Computed values

trigonal AuLiB₂C₂ in P-3m1 was studied in PBEsol, where its D(E) averaged from about 0.2 eV below to about 0.2 eV above EF equals 0.268 states/eV per atom. monoclinic AlTi₂LaO₆ in Cm (on the lattice of LaTi2SbO6) was studied in PBEsol, where its D(E) averaged from about 0.2 eV below to about 0.2 eV above EF equals 0.246 states/eV per atom. Within vdW-DF-cx, rutile NbO2 in P42/mnm is found to have a D(E) averaged from about 0.2 eV below to about 0.2 eV above EF of 0.503 states/eV per atom. orthorhombic CuCoFe₂ in Pmmm was studied in WC, where its D(E) averaged from about 0.2 eV below to about 0.2 eV above EF equals 0.955 states/eV per atom, its mean magnitude of the group velocity on the Fermi surface equals 2.705 10⁵ m/s, its spin polarization near EF equals -26.97 % and its maximum spin magnetic moment on a single atom equals 2.383 μ_B. rhombohedral SrBaO₂ in R-3m (on the lattice of BaHgO2) was studied in PBE+D3(BJ), where its D(E) averaged from about 0.2 eV below to about 0.2 eV above EF equals 0.879 states/eV per atom, its mean magnitude of the group velocity on the Fermi surface equals 1.603 10⁵ m/s, its elastic stiffness constant C11 equals 78.09 GPa, its elastic stiffness constant C12 equals 40.37 GPa, its elastic stiffness constant C13 equals 62.33 GPa and its elastic stiffness constant C33 equals 135.8 GPa. tetragonal Cu₂Co in I4/mmm (+2% biaxial strain in the (110) plane) was studied in r²SCAN, where its D(E) averaged from about 0.2 eV below to about 0.2 eV above EF equals 0.626 states/eV per atom, its mean magnitude of the group velocity on the Fermi surface equals 4.534 10⁵ m/s, its spin polarization near EF equals -56.45 % and its maximum spin magnetic moment on a single atom equals 1.868 μ_B. Within WC, rutile tantalum dioxide in P4₂/mnm (at 6 GPa) is found to have a D(E) averaged from about 0.2 eV below to about 0.2 eV above EF of 0.392 states/eV per atom. A 2D sheet of MoSnSe₃Te was studied in PBEsol, where its D(E) averaged from about 0.2 eV below to about 0.2 eV above EF equals 0.402 states/eV per atom. orthorhombic CoRu₂Mn in Imm2 was studied in optB88-vdW, where its D(E) averaged from about 0.2 eV below to about 0.2 eV above EF equals 1.246 states/eV per atom, its mean magnitude of the group velocity on the Fermi surface equals 2.558 10⁵ m/s, its spin polarization near EF equals 2.60 % and its maximum spin magnetic moment on a single atom equals 2.719 μ_B. Within LDA (VWN), hexagonal NbTaN₂ in P-6m2 (+1.5% biaxial strain in the (0001) plane) is found to have a D(E) averaged from about 0.2 eV below to about 0.2 eV above EF of 0.207 states/eV per atom and a mean magnitude of the group velocity on the Fermi surface of 4.795 10⁵ m/s. Within MS2, a sheet of Fe2STe (+1.2% uniaxial strain in its plane, at right angles to a shortest lattice vector) is found to have a D(E) averaged from about 0.2 eV below to about 0.2 eV above EF of 0.704 states/eV per atom. trigonal VGaCGe in P3m1 (at 1.5 GPa) was studied in PBE, where its D(E) averaged from about 0.2 eV below to about 0.2 eV above EF equals 0.609 states/eV per atom, its spin polarization near EF equals -21.94 % and its maximum spin magnetic moment on a single atom equals 1.425 μ_B. Within r²SCAN, orthorhombic Nb₂Ti₃N₅ in Immm (+2% biaxial strain in the (001) plane) is found to have a D(E) averaged from about 0.2 eV below to about 0.2 eV above EF of 0.468 states/eV per atom and a mean in-plane normal stress in the tension-positive convention of 10.03 GPa. Within TPSS, NbHg in Pmma (on the lattice of NbRh) is found to have a D(E) averaged from about 0.2 eV below to about 0.2 eV above EF of 0.739 states/eV per atom and a mean magnitude of the group velocity on the Fermi surface of 3.688 10⁵ m/s. tetragonal PtCoK₂F₆ in P4/mmm was studied in LDA (remark: doubtful: a missing or small moment may come from starting with too little spin, or none), where its D(E) averaged from about 0.2 eV below to about 0.2 eV above EF equals 0.727 states/eV per atom and its spin polarization near EF equals -74.05 %. cubic InTlNa₂ in F-43m was studied in MS2, where its D(E) averaged from about 0.2 eV below to about 0.2 eV above EF equals 0.289 states/eV per atom and its mean magnitude of the group velocity on the Fermi surface equals 7.169 10⁵ m/s.